First-principles data

According to HSE, a Si atom (bonded to 3 Si at 2.35 to 2.42 Å; 2.0 Å from the defect's centre; 3.9 Å into the Si from the interface) at a Si vacancy (charge 0; 4.8 Å into the Si from the interface) in a stack of SiO2/Si(001) (model 3) (remark: one small model of the interface) has an IAO partial charge on Si in the ground state of 0.01 e.
According to binary-encounter-Bethe (BEB) theory on Hartree-Fock orbitals with an ωB97M-V threshold, gaseous Rh(NH2)(chd) (name: amido(1,3-cyclohexadiene)rhodium) (remark: not checked against measurements; Hartree-Fock's electronic state may differ from DFT's) has a k_ion (Maxwellian electrons, kBT = 2 eV) of 1e-15 m³/s, a k_ion (Maxwellian electrons, kBT = 3 eV) of 6.1e-15 m³/s, a k_ion (Maxwellian electrons, kBT = 5 eV) of 3.4e-14 m³/s and a k_ion (Maxwellian electrons, kBT = 10 eV) of 1.6e-13 m³/s.
At the r²SCAN on HSE06 geometries level, O on N's site next to P on Si's site in β-Si3N4 (P63/m) (charge -1, spin 1/2, on the N site with 3 Si at a mean 1.73 Å, about C1 symmetry, nucleus: Si with 4 N at 1.72 to 1.74 Å, 2.58 Å from the atom with the most spin) (remark: this charge is never the stable one; the isotropic part lacks core polarization) shows a ²⁹Si Fermi contact term of -8.36 MHz and a b(²⁹Si) (A∥ = a + 2b) of -2.27 MHz.
According to transition-state theory on RPBE//r²SCAN+rVV10, the etch step *WOCl2 + *Cl → WOCl3(g) (the W is an adatom, and takes Cl from the terrace) on W(110) with 3.5 Cl per nm² on its terrace (1.13 nm² cell) (remark: not checked against measurements; a higher saddle may lie on the way; the products lie above the transition state) has a log10(k [s⁻¹]) of the activated step at 25 °C of 1.0, a log10(k [s⁻¹]) of the activated step at 250 °C of 5.8 and a log10(k [s⁻¹]) of the activated step at 600 °C of 8.4.
According to r²SCAN on r²SCAN+rVV10 geometries, reacted acetic acid (turned into C2H5O2 (with H from the slab, on Si)) on Si(111) with a full monolayer of H, one bound to each top Si atom (surface coverage 0.87 nm⁻²) (remark: other products may be lower) has a vacuum-level shift upon adsorption (vs. the adsorbate-free surface) of -0.38 eV.
According to r²SCAN, Ge at an interstitial site (Ge_i) in sinoite (Si2N2O) (most stable configuration on the diffusion path) (remark: not checked against measurements) has a P_min (q = +2, EF at VBM), lowest principal value of the elastic dipole tensor Pij (P > 0 for expansion) of -4.2 eV, an elastic dipole P_mid (intermediate eigenvalue, positive for outward expansion of the crystal), charge +2, EF = VBM of -2.3 eV and an elastic dipole tensor, max. principal value (q = +2, EF at VBM, > 0 for expansion) of 3.2 eV.
At the RPBE//rev-vdW-DF2 level, CH4* → CH3* + H* on Ir(111) already carrying 7.8 × 10¹⁴ CH/cm² (A = 1.03 nm²) shows a reaction barrier measured from the adsorbed reactant of 1.62 eV, a reverse activation barrier from the separately adsorbed products of 0.73 eV, a transition-state energy relative to the gas-phase reactant of 1.68 eV and a difference in gas-referenced transition-state energy between the covered and clean surfaces (covered − clean) of 0.68 eV.
At the r²SCAN+rVV10 level, HCl/Au(111), clean surface (undissociated, 0.86 molecules/nm²) (remark: the real surface's reconstruction is left out) shows a shortest nonbonded H···Au distance between adsorbate H and surface Au of 2.53 angstrom and a largest Δd(Cl-H) on adsorption of 0.018 angstrom.
According to r²SCAN, the Ti-P pair (Ti on Al's site and P on Al's site) in Al (Fm-3m) (108-site supercell, 2.57 Å apart, on lattice sites 2.82 Å apart, sharing 4 host neighbours) has a change in total relaxation volume on association of the two defects of 0.1 Å^3, a largest displacement among the host lattice atoms of 0.05 angstrom, a q_Bader(Ti) of 0.97 e, a d_min(Ti-Al) of 2.80 angstrom, an off-centre shift of titanium relative to its lattice site of 0.04 angstrom and a q_Bader(P) of -1.80 e.
At the r²SCAN on HSE06 geometries level, an As-for-Zr substitution (As_Zr) in m-ZrO2 (charge 0, spin 1/2, about C1 symmetry, nucleus: Zr with 7 O at 2.04 to 2.27 Å, 3.68 Å from the atom with the most spin) (remark: this charge is never the stable one; the isotropic part lacks core polarization; in a test radical the isotropic part was over 25% off the all-electron value) shows an anisotropic component (A∥ − A_iso)/2 of the ⁹¹Zr hyperfine tensor of -1.71 MHz.
At the rev-vdW-DF2 level, the reaction cyclo[C(C(C)(CH2))CCC(CH2)CHCH]* → cyclo[C(CH2)CCCCHCH]* + CH2CC* on Ru(10-15) (remark: not checked against measurements) shows a surface reaction energy ΔE, each adsorbate in its own cell of 0.49 eV.
According to r²SCAN, beryllium-doped Hf0.5Zr0.5O2 in the polar Pca2_1 phase, Be on 6.25% of cation sites with compensating V_O on 3.12% of O sites (zero stress, single Hf15Zr15Be2O62 SQS, single domain, axis 1 ∥ long axis, axis 3 ∥ P (fluorite reference)) (remark: not checked against measurements) has an elastic modulus C11 of 315 GPa, an elastic modulus C22 of 375 GPa, an elastic modulus C33 of 392 GPa, an elastic modulus C23 of 129 GPa, an elastic modulus C13 of 104 GPa and an elastic modulus C12 of 123 GPa.